First-principles data

r²SCAN gives hexagonal Ti$_{5}$GaSb$_{3}$ (P6$_{3}$/mcm) an enthalpy of formation of -0.62 eV/atom. r2SCAN+rVV10 predicts that CaPdBi3 (Amm2) has an enthalpy of formation of -0.43 eV/atom. r²SCAN gives trigonal ScAgAu$_{2}$Zn$_{2}$ (P$\bar{3}$m1) an enthalpy of formation of -0.44 eV/atom. r²SCAN gives Sc2PdSi2 (C2/m) an enthalpy of formation of -0.95 eV/atom. r²SCAN gives LaAu2Ga2 (I4/mmm) an enthalpy of formation of -0.73 eV/atom. r2SCAN+U gives monoclinic Cs$_{2}$CoTeO$_{6}$ (C2/m) an enthalpy of formation of -1.39 eV/atom. r²SCAN predicts that La2Pd4AgGe3 (P-4m2) has an enthalpy of formation of -0.78 eV/atom. r2SCAN+rVV10 predicts that CsCeTe2 (P63/mmc) has an enthalpy of formation of -1.68 eV/atom.